Simulation summary

PET-MAD-S 1.6+D3(BJ) (machine-learned potential) predicts that In3PAsSb [Imm2] has a softest optical mode frequency at q = 0 (negative if unstable) of 45.96 cm⁻¹. revPBE gives GaAlP2 [P3m1] a softest optical mode frequency at q = 0 (negative if unstable) of 92.08 cm⁻¹. PET-OMAD-S (machine-learned potential) predicts that Cd2STe [P3m1] (+0.75% biaxial strain in the (0001) plane) has a softest optical mode frequency at q = 0 (negative if unstable) of 31.19 cm⁻¹. PET-OMAD-S (machine-learned potential) gives Hf4Ti3N7 [C2/m] a softest optical mode frequency at q = 0 (negative if unstable) of 110.5 cm⁻¹. PBEsol gives SnGeSeTe [Pmm2] (+0.75% biaxial strain in the (001) plane) a softest optical mode frequency at q = 0 (negative if unstable) of 22.89 cm⁻¹. PBE gives VCoSi [F-43m] (+1% uniaxial strain along [001]) a softest optical mode frequency at q = 0 (negative if unstable) of 288.2 cm⁻¹. PET-OMat-S (machine-learned potential) gives NaZnSb [P4/nmm] a softest optical mode frequency at q = 0 (negative if unstable) of 28.21 cm⁻¹. PBE gives 4H-Cu [P63/mmc] a softest optical mode frequency at q = 0 (negative if unstable) of 74.68 cm⁻¹. PBEsol gives wurtzite CdTe [P6_3mc] a softest optical mode frequency at q = 0 (negative if unstable) of 27.20 cm⁻¹. PET-MAD-S 1.6 (machine-learned potential) gives Al2AsSb [R3m] (+2% uniaxial strain along [11-20]) a softest optical mode frequency at q = 0 (negative if unstable) of 61.75 cm⁻¹. MACE-MPA-0 (machine-learned potential) gives Ga2AlP2Sb [P3m1] a softest optical mode frequency at q = 0 (negative if unstable) of 54.78 cm⁻¹. LDA predicts that MoRu [P-6m2] (+1.6% biaxial strain in the (0001) plane, other dimensions held) has a softest optical mode frequency at q = 0 (negative if unstable) of 136.9 cm⁻¹. GFN1-xTB (tight binding) predicts that wurtzite GaAs [P63mc] has a softest optical mode frequency at q = 0 (negative if unstable) of 46.98 cm⁻¹. PET-OMAD-S (machine-learned potential) gives HfSc3 [P-6m2] a softest optical mode frequency at q = 0 (negative if unstable) of 72.46 cm⁻¹. PBEsol gives Mg2STe [P3m1] (+2% biaxial strain in the (0001) plane, other dimensions held) a softest optical mode frequency at q = 0 (negative if unstable) of 31.87 cm⁻¹, an orientationally averaged electronic relative permittivity ε_r,∞ of 5.055 and a directionally averaged long-wavelength refractive index of 2.248. PBE predicts that Na2TaBiO6 [P4/mmm] has a softest optical mode frequency at q = 0 (negative if unstable) of -141.7 cm⁻¹.